Calculated properties

cubic ZnCuIrFe in F4̄3m / DFT-PBEsol / unit-cell edge length a 5.877 Å / crystallographic density D_x 12.34 g/cm^3 / average nearest-neighbor distance 2.545 Å
monoclinic Ta₂Nb₄As₃Bi₃ in Cm, -3% (100) biaxial strain / DFT-r2SCAN / unit-cell edge length a 13.27 Å / b lattice parameter 3.500 Å / unit cell dimension c 10.56 Å / crystallographic density D_x 11.13 g/cm^3 / average nearest-neighbor distance 2.656 Å / min. Nb–1NN distance 2.591 Å
C2H8IN in C2/m / HSE06+D3 / unit-cell edge length a 10.79 Å / b lattice parameter 9.825 Å / unit cell dimension c 5.458 Å / crystallographic density D_x 2.108 g/cm^3 / average nearest-neighbor distance 1.192 Å / angle between the a and c axes of the conventional cell 109.6 °
rhombohedral Al₄Ga₃P₆As in R3m, +2.4% (0001) biaxial strain / DFT-HSE06 / unit-cell edge length a 3.973 Å / unit cell dimension c 65.89 Å / crystallographic density D_x 3.196 g/cm^3 / average nearest-neighbor distance 2.378 Å / min. As–1NN distance 2.442 Å / distance from As to its farthest first-shell neighbor 2.454 Å
triclinic Li₂C₂N₂SeS in P1 / DFT-HSE06 / unit-cell edge length a 4.329 Å / b lattice parameter 6.022 Å / unit cell dimension c 7.411 Å / crystallographic density D_x 1.653 g/cm^3 / average nearest-neighbor distance 1.494 Å
Pt8Al in I4/mmm, -3% uniaxial strain along [001] / DFT-r2SCAN / unit-cell edge length a 8.434 Å / unit cell dimension c 3.797 Å / crystallographic density D_x 19.52 g/cm^3 / average nearest-neighbor distance 2.718 Å / min. Pt–1NN distance 2.705 Å / distance from Pt to its farthest first-shell neighbor 2.865 Å
triclinic CuLiGeSe₃ in P1 / DFT-HSE06 / unit-cell edge length a 6.805 Å / b lattice parameter 6.865 Å / unit cell dimension c 6.970 Å / crystallographic density D_x 4.668 g/cm^3 / average nearest-neighbor distance 2.384 Å / min. Se–1NN distance 2.309 Å
trigonal Al₆Te₂Se₃S in P3m1, +2% (0001) biaxial strain / HSE06+D3 / unit-cell edge length a 3.894 Å / unit cell dimension c 25.15 Å / crystallographic density D_x 3.450 g/cm^3 / average nearest-neighbor distance 2.510 Å / min. Te–1NN distance 2.619 Å / distance from Te to its farthest first-shell neighbor 2.619 Å